compound, space group, case, theory, remark, net spin moment of the cell [μB], largest spin moment on one atom [μB]
Cs2Ba3Cu2Sb2S10, P-1, "Sn substituting for Sb, 1 in 4", PBEsol, -, 0.997, 0.096
Mg3O14P2Pb3Te, P321, "Ge replacing P, 1 in every 4 substituted", PBEsol, "doubtful: the moment doesn't fit the electron count, so bands are partly filled on this k-mesh", 0.563, 0.042
AlB2N3, Pm, "neutral Al vacancy (site 2 of 2), 48-site supercell", PBEsol, -, 1, 0.258
ordered Mg0.75Cd0.25O, Pmn21, "Na replacing Mg (site 2 of 2), 1 in every 12 substituted", B1WC, -, 1, 0.160
YSc2InN4, Imma, "Hg substituting for In, 1 in 4", r²SCAN, -, 0.995, 0.113
As2Ba2Mn2O, C2/m, "S replacing O, 1 in every 4 substituted", PBEsol, -, 0.000, 3.231
ordered Mg0.75Hg0.25S, Pmn21, "Bi replacing Mg (site 2 of 2), 1 in every 12 substituted", LDA, -, 0.989, 0.682
CuSSb, Pnma, "Nb replacing Sb, 1 in every 8 substituted", r2SCAN+D3(BJ), -, 1.994, 1.135